Simulation summary

When Na2Ac2V3O10 in #107 is calculated with r²SCAN+U, the volume is 12 Å³/atom.
When Na3SbS4 in #161 is calculated with DFT (PBE), the formation energy is -0.8 eV/atom.
When Mg2GeSe4 in #82 is calculated with HSEsol, the calculated least direct gap is 2.59 eV, the density is 4.07 g/cm³ and the energy above competing phases is 72 meV/atom. In the lab, Mg2GeSe4 (orthorhombic, Pnma) shows a band gap of 2.02 eV (single crystal).
We ran r2SCAN meta-GGA on Ti5P3H in #193 and found that its calculated band gap is 0.0 eV.
We ran r2SCAN meta-GGA on BaReO3Cl3 in P1 and found that its density is 4.31 g/cm³, its energy above competing phases is 29 meV/atom and its cohesive energy is 4.75 eV/atom.
When LaTaO4 in #36 is calculated with r2SCAN meta-GGA, the bulk modulus is 140 GPa.
When Pd2ZnAs in Cmcm is calculated with r2SCAN meta-GGA, the volume is 16 Å³/atom.
We ran r2SCAN meta-GGA on Li3Pt2 in #166 and found that its density is 9.51 g/cm³, its energy above competing phases is 117 meV/atom, its cohesive energy is 3.69 eV/atom and its states at Fermi level is 0.67 per eV per atom.
When Li6CuN3 in #13 is calculated with r2SCAN meta-GGA, the formation energy is -0.2 eV/atom.
When NaO3 in #59 is calculated with r²SCAN+rVV10, the bulk modulus is 29 GPa.
We ran r2SCAN meta-GGA on Gd3W2B10 in #10 and found that its density is 9.39 g/cm³, its cohesive energy is 6.51 eV/atom and its states at Fermi level is 0.20 per eV per atom.
We ran DFT (PBE) on YW2B2 in C2/c and found that its net magnetic moment is 0.0 μB/atom.